Computed values

Compound	Symmetry	System	Theory	Remark	Result	measured
B3GaN4	Cm	-	mTASK	doubtful	mean electron effective mass 0.46 electron masses	-
B4Ti3Zr	Pmm2	-	HSE	-	calculated band gap 0.00 eV	-
P4V	C2/m	-	rSCAN	-	density of states within about 0.2 eV of the Fermi level 0.387 states/eV per atom	-
N5Nb3TaTi	P3m1	-	PET-OMat-S (machine-learned potential)	-	lowest optical phonon at the zone centre (negative if imaginary) 89.00 cm⁻¹	-
HfO6TiW	P312	-	PBEsol+SOC	-	density of states within about 0.2 eV of the Fermi level 0.441 states/eV per atom; largest spin moment on one atom 0.818 μB; largest orbital moment on one atom, in size 0.261 μB	-
YP5	P21/m	-	HSE	without LO-TO splitting	highest zone-center phonon frequency 522 cm⁻¹	-
HgTe5Zn4	R3m	+3% uniaxial strain along [1-100]	r²SCAN	without LO-TO splitting	highest zone-center phonon frequency 193 cm⁻¹	-
Ta2NiIrPt2Zn2	C222	-0.8% biaxial strain in the (001) plane	r2SCAN+rVV10	-	volume 14.4 Å³ per atom	-
BaCaOS	P6_3mc	-	PBEsol+D3(BJ)	-	mean electron effective mass 0.35 electron masses	-
AsBSi2	I-42d	-0.75% biaxial strain in the (001) plane	GGA-PBEsol	without LO-TO splitting	highest zone-center phonon frequency 755 cm⁻¹	-
CaInLa2N	P4/mmm	-	r²SCAN	-	density of states within about 0.2 eV of the Fermi level 0.348 states/eV per atom; Drude plasma energy (mean over directions) 1.679 eV; Drude plasma energy (in the basal plane) 1.726 eV; resistivity times mean free path, ρλ (mean over directions) 60.33 10⁻¹⁶ Ω m²; resistivity times mean free path, ρλ (in the basal plane) 57.08 10⁻¹⁶ Ω m²; resistivity times mean free path, ρλ (along c) 68.09 10⁻¹⁶ Ω m²	-
AlRbTe2	C2/c	-	SevenNet-l3i5 (machine-learned potential)	-	volume 41.0 Å³ per atom	-
CaCs2H4	I4/mmm	-	r²SCAN	-	static dielectric constant 7.8	-
beta-Li3Sb	-	-	GW (G0W0 from PBE)	-	calculated band gap 1.29 eV	band gap 1.25 eV (β)
MoSnO4	P213	+1.5% biaxial strain in the (001) plane	r²SCAN	-	calculated smallest direct gap 3.258 eV	-
Ag4Cu2Ni	I4/mmm	-	SevenNet-0 (machine-learned potential)	-	bulk modulus 95 GPa	-
HgZnCdSe3	Cc	-1% uniaxial strain along [010]	GGA-PBEsol	doubtful: the gap is so narrow that the bands may be crossed or inverted	calculated smallest direct gap 0.132 eV	-
AlLi2Zn3	R-3m	-	N12	-	density of states within about 0.2 eV of the Fermi level 0.275 states/eV per atom	-
AsInO4	I4_1/amd	-	HSE	-	mean electron effective mass 0.26 electron masses	-
C6MoNbSi4	Pmm2	-	HSE12s	-	density of states within about 0.4 eV of the Fermi level 0.204 states/eV per atom	-
LiRbTe2Zn	P3m1	-	GGA-PBEsol	-	mean electron effective mass 0.13 electron masses	-
RhV	Pm-3m	-	HSE	-	density of states within about 0.2 eV of the Fermi level 0.529 states/eV per atom; spin polarisation near the Fermi level 83.40 %; largest spin moment on one atom 1.809 μB	-
HfNa2Rb2Te4	C222	-	evGW0@r2SCAN	-	calculated band gap 3.72 eV	-
LaBr3	Cmcm	-	HSE06+D3(BJ)	-	formation energy -2.48 eV per atom	LaBr3 (P63/m): formation enthalpy -907.09 kJ/mol (298 K)